Q: What does r2SCAN give for InAl2P3 (No. 71) (on the lattice of GaAl2P3)?
A: The average nearest-neighbor distance ⟨dNN⟩ is 2.476 angstrom and the average distance from the In site to its 6 nearest neighbors is 2.616 angstrom.

Q: What does HSE06 give for CsNaLiP (No. 160) (on the lattice of CsNaLiAs)?
A: The average nearest-neighbor distance ⟨dNN⟩ is 2.957 angstrom and the average distance from the P site to its 6 nearest neighbors is 2.815 angstrom.

Q: What does r2SCAN give for Heusler AuAgZn2 (on the lattice of ScAgZn2)?
A: The average nearest-neighbor distance ⟨dNN⟩ is 2.770 angstrom and the average distance from the Au site to its 8 nearest neighbors is 2.770 angstrom.

Q: What does r2SCAN give for Li2YAlO4 (No. 121) (on the lattice of Li2LaAlO4)?
A: The average nearest-neighbor distance ⟨dNN⟩ is 1.914 angstrom and the average distance from the Y site to its 8 nearest neighbors is 2.587 angstrom.